intermetallic TaAuZn2 (P4mm, No. 99) / r2SCAN / DOS at the Fermi level: 0.27 per eV per atom
RbCo2SbCl8 (R-3, No. 148) / r2SCAN+U+rVV10 / CBM effective mass: 12.00 m₀
TiVO3 (P1) / r2SCAN+U / avg. Bader charge (Ti): 2.29 e / avg. Bader charge (V): 1.66 e / avg. Bader charge (O): -1.31 e
LiNpMo2O8 (lithium neptunium molybdenum oxide) (C2, No. 5) / r2SCAN / magnitude of the Np spin magnetic moment with spin-orbit coupling: 3.19 Bohr magnetons
ZrSnTe (zirconium tin telluride) (P4/nmm, No. 129) / r2SCAN (remark: metallic, and in good metals electrons carry most of the heat) / κe (Wiedemann–Franz, 300 K): 23 W/mK / bulk-to-shear modulus ratio: 1.52 / speed of sound (longitudinal): 4.67 km/s / transverse wave speed cT: 2.76 km/s / average speed of sound: 3.06 km/s / characteristic Debye temperature Θ: 314 K / minimum phonon thermal conductivity: 0.67 W/mK
Au2AsP2 (C2/m) / r2SCAN / shear modulus μ: 33.9 GPa / modulus of elasticity: 90.2 GPa / Poisson's ratio: 0.33 / ρ_calc: 8.78 g cm⁻³ / bulk modulus −V(∂P/∂V): 86.0 GPa / elastic anisotropy index Aᵁ: 1.8
CsCuAuBr6 (cesium copper gold bromide) (P1, No. 1) / r2SCAN+rVV10 shifted to the HSE06 gap / n (λ = 589 nm, E at 48° to c): 2.01 / refractive index n at 45° from [010] (λ = 589 nm): 2.73 / n (λ = 589 nm, E at 47° to c): 3.43
SrLaAgS3 (strontium lanthanum silver sulfide) (P21/m, No. 11) / r2SCAN+rVV10 / conduction-band effective mass at 2° from the a axis: 0.51 m₀ / electron effective mass along b: 0.55 m₀ / electron effective mass in a direction tilted 2 degrees from the perpendicular to the ab plane: 6.5 m₀
Ce6Mg23Sb (cerium magnesium antimonide) (Fm-3m, No. 225) / r2SCAN / ε1 at 633 nm: -6.0 / imaginary part of the dielectric function at 633 nm: 18
Tl2MnBr4 (P21/m) / r2SCAN+SOC / magnetocrystalline anisotropy coefficient: 0.054 MJ/m³ / E_MAE: 0.077 meV per magnetic atom
BaFe2Al9 (P6/mmm) / r2SCAN / magnetic moment per atom: 0.0 μB per atom
Pr4C2Cl5 (Immm, No. 71) / r2SCAN / single-crystal elastic constant C44: 9.6 GPa / single-crystal elastic constant C55: 21.7 GPa / single-crystal elastic constant C66: 31.4 GPa
Li2SnSe3·7H2O (P-1, No. 2) / r2SCAN+rVV10 / energy offset between the first and second valence bands: 0.06 eV
bismuth chromite (BiCrO3) (R3m, No. 160) / r2SCAN+U shifted to the HSE06 gap / threshold energy for direct absorption of 1 per micrometer: 3.81 eV / computed absorption threshold measured from the band-gap energy: 0.50 eV / threshold energy for direct absorption of 10 per micrometer: 4.31 eV / absorption coefficient at 589 nm from direct transitions: 0.00 per μm / limiting efficiency of a 0.5-micrometre-thick solar cell based on the direct absorption spectrum: 0.5 %
Ti4Sn2CN (P-3m1) / r2SCAN / Fermi-level density of states g(EF) in the presence of SOC: 0.58 per eV per atom
C7H10N2 (P21/c, No. 14) / r2SCAN+rVV10 / H–N nearest-neighbor distance: 1.01 Å / C–H nearest-neighbor distance: 1.08 Å / shortest C–C distance: 1.39 Å